When a neutral P vacancy (site 1 of 3) in triclinic Al3 Ga2 N2 P3 (P1) (relative to the pure elements, supercell of 30 atoms) is calculated with hybrid DFT (HSE06) (remark: doubtful: it includes the strain energy of another functional's geometry), the E_f is 3.3 eV.
We ran MS1 on a neutral Li interstitial in KInP (C2/m) (36-atom cell, from the pure elements) (remark: doubtful: it includes the strain energy of another functional's geometry) and found that its E_f is 0.9 eV.
We ran PET-OMat-S+D3(BJ) (machine-learned potential) on a neutral Te-on-Hg antisite (4-fold site) in Hg2TeBr3 (P21/c) (24-atom cell, from the pure elements) and found that its E_f is 1.2 eV.
When a neutral B interstitial in Ti3ZnN (Pm-3m) (35-atom cell, from the pure elements) is calculated with PET-MAD-S 1.6 (machine-learned potential), the E_f is -0.1 eV.
We ran PET-OMat-S+D3(BJ) (machine-learned potential) on a neutral Zn interstitial in Zn4SeTe3 (P3m1) (32-atom cell, from the pure elements) and found that its E_f is 1.8 eV.
When a neutral Nb vacancy (site 1 of 2) in monoclinic SnHfNb2S8 (tin hafnium niobium sulfide) (P2/m) (relative to the pure elements, supercell of 24 atoms) is calculated with HSE06+D3(BJ) (remark: doubtful: it includes the strain energy of another functional's geometry), the E_f is 4.8 eV.
We ran r2SCAN+D3(BJ) on a neutral Ge vacancy in rhombohedral zinc germanate (relative to the pure elements, supercell of 42 atoms) and found that its E_f is 10.3 eV.
When the neutral Ti self-interstitial in trigonal TiNbAlC (titanium niobium aluminum carbide) (P-3m1) (relative to the pure elements, supercell of 32 atoms) is calculated with DFT (PBEsol), the E_f is 3.1 eV.